Calculated properties

Pb$_3$SnO$_4$, two-dimensional crystal by DFT-HSE06 (remark: doubtful) → ionization potential 5.55 eV
cubic AlN (#216), (110) slab, 6.2 Å slab by DFT-r2SCAN → ionization potential 5.98 eV; vs measured: AlN (P63mc): ionisation energy = 9.5 eV (air-exposed epitaxial film, unchanged after sputter and anneal, synchrotron ARUPS)
diamond cubic Si (#227), (111) slab, 18.9 Å film with H-terminated surfaces by DFT-HSE06 → ionization potential 5.12 eV
wurtzite CuCl, (11$\bar{2}$0) slab, 9.3 Å slab by rSCAN → ionization potential 5.41 eV
orthorhombic AgLi$_2$Cl$_3$ (#71), (010) slab, 7.9 Å slab by revPBE → ionization potential 5.59 eV
rhombohedral RbCsH$_2$ (#166), (11$\bar{2}$0) slab, 10.7 Å slab by DFT-PBEsol → ionization potential 2.96 eV
orthorhombic In$_2$NP (#26), (110) slab, 13.3 Å slab by r²SCAN+D4 → ionization potential 5.40 eV
tetragonal GaScAlN$_3$ (#107), (110) slab, 6.5 Å slab by vdW-DF → ionization potential 4.14 eV